Calculated properties

| crystal | theory | remark | energy of segregation from the corresponding site 5.7 Å deep to this site (negative if favorable) [eV] |
|---|---|---|---|
| single Ru-for-Al substitution in the terminating Al plane of NiAl(100) | rev-vdW-DF2 | this method missed its lab check on pure metals | -1.19 |